DFT results

orthorhombic In1 Mg1 N3 Si1 (C2221, orthorhombic) | DFT (r2SCAN) | V/N 12.1 Å^3/atom
orthorhombic tantalum cobalt silicide (TaCoSi2) (Pnma, orthorhombic) | DFT (r2SCAN) | V/N 12.9 Å^3/atom